DFT results

PBEsol+DMFT predicts that CaCu2O3 (space group Pmmn, no. 59) (-0.5% biaxial strain parallel to (001)) has a highest long-lived on-site d-electron moment in the paramagnetic (PM) phase of 0.819 μB and a maximum short-time (τ = 0) d-shell moment of 0.929 μB.
PBEsol+DMFT predicts that A15 Nb3Al (space group Pm-3n) (at 4.5 GPa) has a highest long-lived on-site d-electron moment in the paramagnetic (PM) phase of 0.164 μB, a maximum short-time (τ = 0) d-shell moment of 1.740 μB and a ratio of the quasiparticle effective mass to the band mass of 1.129.
PBEsol+DMFT gives Ca4FeNi2C5 (space group C2/m) (remark: not the ground state) a highest long-lived on-site d-electron moment in the paramagnetic (PM) phase of 1.749 μB, a maximum short-time (τ = 0) d-shell moment of 2.216 μB and a ratio of the quasiparticle effective mass to the band mass of 3.853.
PBEsol+DMFT gives Hf2VS6 (space group R-3) (-1.5% biaxial strain in the (0001) plane) a highest long-lived on-site d-electron moment in the paramagnetic (PM) phase of 0.991 μB, a maximum short-time (τ = 0) d-shell moment of 1.904 μB and a ratio of the quasiparticle effective mass to the band mass of 1.833.
PBEsol+DMFT gives Cr4Ru (space group I4/m, no. 87) (-2% biaxial strain parallel to (100)) a highest long-lived on-site d-electron moment in the paramagnetic (PM) phase of 0.207 μB, a maximum short-time (τ = 0) d-shell moment of 1.952 μB and a ratio of the quasiparticle effective mass to the band mass of 1.263.
PBEsol+DMFT gives Co2Fe2Ga2NiRh (space group P-4m2, no. 115) a highest long-lived on-site d-electron moment in the paramagnetic (PM) phase of 2.635 μB and a maximum short-time (τ = 0) d-shell moment of 2.822 μB.
PBEsol+DMFT gives Au3NbS3Se (space group R3m, no. 160) a highest long-lived on-site d-electron moment in the paramagnetic (PM) phase of 0.000 μB and a maximum short-time (τ = 0) d-shell moment of 1.680 μB.
PBEsol+DMFT gives Co3Mn4Pt (space group P4/mmm, no. 123) a highest long-lived on-site d-electron moment in the paramagnetic (PM) phase of 3.530 μB and a maximum short-time (τ = 0) d-shell moment of 3.694 μB.
PBEsol+DMFT predicts that Co3Fe3Pt2 (space group R-3m, no. 166) has a highest long-lived on-site d-electron moment in the paramagnetic (PM) phase of 2.611 μB and a maximum short-time (τ = 0) d-shell moment of 2.817 μB.
PBEsol+DMFT gives D019 GeMn3 (uniaxial strain ∥ [0001]: +1.5%) a highest long-lived on-site d-electron moment in the paramagnetic (PM) phase of 3.151 μB and a maximum short-time (τ = 0) d-shell moment of 3.413 μB.
PBEsol+DMFT predicts that iron(III) sulfide (space group P-31c, no. 163) has a highest long-lived on-site d-electron moment in the paramagnetic (PM) phase of 0.649 μB, a maximum short-time (τ = 0) d-shell moment of 1.741 μB and a ratio of the quasiparticle effective mass to the band mass of 1.678.
PBEsol+DMFT gives Fe4Co3Ni (space group I4/mmm) (on the lattice of Fe4Ir3Ni) a highest long-lived on-site d-electron moment in the paramagnetic (PM) phase of 2.246 μB and a maximum short-time (τ = 0) d-shell moment of 2.609 μB.